We ran PBE on N5 Nb4 Zr1 [R$\bar{3}$m] (on the lattice of Hf4ZrN5) and found that its calculated band gap E$_g$ is 0.00 eV.
We ran PBE on Ca4 P1 S8 Ta1 [C2/m] and found that its formation enthalpy is -1.28 eV/atom.
We ran PBEsol on Al2 Ga1 O6 Sc1 [R3] (+0.5% uniaxial strain along [0001]) and found that its cell volume per atom is 9.5 Å^3/atom.
When Ti3Ru5RhAl3 [P4mm] (+1.5% uniaxial strain along [100]) is calculated with PET-OMat-S (machine-learned potential), the cell volume per atom is 14.2 Å^3/atom.